Simulation summary

* Sc3Mn3Al7Si5(10-11) slab (P6_3/mmc, hexagonal), 3 Si termination above Sc and, on the other side, 4 Al termination above Si: r2SCAN γ_avg 1.66 J/m2, mean surface stress (fxx + fyy)/2 (tension positive) 0.9 N/m
* Sr2Pd2Al(010) slab (Fdd2, orthorhombic), Al termination above Sr and, on the other side, Sr termination above Pd: r2SCAN γ_avg 0.96 J/m2, mean surface stress (fxx + fyy)/2 (tension positive) 1.0 N/m
* Ni3Pt (Pmmm), (010) surface, ending in NiPt over 2 Ni and, on the other side, ending in 2 Ni over NiPt: r2SCAN γ_avg 2.30 J/m2, mean surface stress (fxx + fyy)/2 (tension positive) 1.8 N/m
* CaLaCuAl7(001) slab (P4mm, tetragonal), half a layer of Ca termination above Cu and, on the other side, half a layer of Ca termination above Al: r2SCAN γ_avg 1.28 J/m2, mean surface stress (fxx + fyy)/2 (tension positive) 0.0 N/m
* Zn2SnSiAs4(101) slab (I-42m, tetragonal), Sn termination above As and, on the other side, As termination above Zn: r2SCAN γ_avg 0.89 J/m2, unoccupied surface-state depth (Ec − Ess) 0.30 eV, mean surface stress (fxx + fyy)/2 (tension positive) 1.7 N/m
* Y3Co2Ge3 (Cmcm), (001) surface, ending in Y over Co and, on the other side, ending in YGe over Y: r2SCAN γ_avg 1.24 J/m2, mean surface stress (fxx + fyy)/2 (tension positive) 1.2 N/m
* TbMn6Sn6 (P6/mmm), (10-10) surface, ending in TbMn2Sn2 over 2 Sn and, on the other side, ending in 2 Sn over 4 Mn: r2SCAN γ_avg 0.90 J/m2, mean surface stress (fxx + fyy)/2 (tension positive) 0.9 N/m
* SrPdCuAl(10-11) slab (R3m, rhombohedral), Al termination above Pd and, on the other side, Cu termination above Sr: r2SCAN γ_avg 1.14 J/m2, mean surface stress (fxx + fyy)/2 (tension positive) 0.5 N/m
* Sc6In2O(100) slab (Fm-3m, cubic), Sc2In2 termination above Sc4O and, on the other side, Sc4O termination above Sc2In2: r2SCAN γ_avg 1.26 J/m2, mean surface stress (fxx + fyy)/2 (tension positive) 1.6 N/m
* TbOsGa3 (Pm-3m), (100) surface, ending in 4 Ga over TbOs2 and, on the other side, ending in Tb2OsGa over 4 Ga: r2SCAN γ_avg 1.58 J/m2, mean surface stress (fxx + fyy)/2 (tension positive) 1.4 N/m
* C15 PuRh2(110) slab, PuRh termination above Rh and, on the other side, Rh termination above PuRh: r2SCAN γ_avg 1.84 J/m2, mean surface stress (fxx + fyy)/2 (tension positive) 1.7 N/m
* Co2GaAl (Fm-3m), (111) surface, ending in half a plane of Co over Al and, on the other side, ending in half a plane of Co over Ga: r2SCAN γ_avg 2.23 J/m2, mean surface stress (fxx + fyy)/2 (tension positive) 2.9 N/m
* V3Sn(110) slab (Pm-3n, cubic), 2 V termination above V and, on the other side, 2 Sn termination above 2 V: r2SCAN γ_avg 2.19 J/m2, mean surface stress (fxx + fyy)/2 (tension positive) 2.3 N/m
* Zn2Fe2OTe3(001) slab (P-4m2, tetragonal), half a layer of Te termination above Fe, Te and Fe and, on the other side, half a layer of Te termination above Zn: r2SCAN γ_avg 0.44 J/m2, mean surface stress (fxx + fyy)/2 (tension positive) -1.7 N/m
* Ba2SnSbSe5(132) slab (Cmc2_1, orthorhombic), Sn termination above Sb and, on the other side, Se termination above Se: r²SCAN+rVV10 γ_avg 0.39 J/m2, mean surface stress (fxx + fyy)/2 (tension positive) 0.3 N/m
* MnCoAl2 (P4/mmm), (001) surface, ending in Mn over Al and, on the other side, ending in Al over Co: r2SCAN γ_avg 1.87 J/m2, mean surface stress (fxx + fyy)/2 (tension positive) -0.9 N/m
* Sc3Zn5(101) slab (I4/mmm, tetragonal), Sc termination above Zn and Sc and, on the other side, Zn termination above Sc: r2SCAN γ_avg 1.52 J/m2, mean surface stress (fxx + fyy)/2 (tension positive) 1.8 N/m
* GdAuSn(0001) slab (P6_3mc, hexagonal), Gd termination above Au and, on the other side, Sn termination above Au: r2SCAN γ_avg 1.26 J/m2, mean surface stress (fxx + fyy)/2 (tension positive) 0.2 N/m
* L12 TiPd3(100) slab (Pm-3m, cubic), TiPd termination above 2 Pd and, on the other side, 2 Pd termination above TiPd: r2SCAN γ_avg 2.05 J/m2, mean surface stress (fxx + fyy)/2 (tension positive) 2.1 N/m
* Cu2CdSiS4 (I-42m), (105) surface, ending in Cu over S and Cd and, on the other side, ending in S over Cu, Si, S and S: r2SCAN γ_avg 0.52 J/m2, mean surface stress (fxx + fyy)/2 (tension positive) 0.1 N/m
* Ti2Co6B(100) slab (Fm-3m, cubic), Co4B termination above Co and, on the other side, Co termination above 2 Ti: r2SCAN γ_avg 2.86 J/m2, mean surface stress (fxx + fyy)/2 (tension positive) 2.5 N/m
* MnAlSi(101) slab (I4mm, tetragonal), half a layer of Si termination above Mn and, on the other side, half a layer of Si termination above Al: r2SCAN γ_avg 2.75 J/m2, mean surface stress (fxx + fyy)/2 (tension positive) 1.4 N/m
* HgIn4As4Se(0001) slab (R3m, rhombohedral), half a layer of Hg termination above As and, on the other side, half a layer of Hg termination above Se: r²SCAN+rVV10 γ_avg 0.77 J/m2, mean surface stress (fxx + fyy)/2 (tension positive) 0.6 N/m
* HfIn(001) slab (P4/mmm, tetragonal), Hf termination above In and, on the other side, In termination above Hf: r2SCAN γ_avg 1.87 J/m2, mean surface stress (fxx + fyy)/2 (tension positive) 1.5 N/m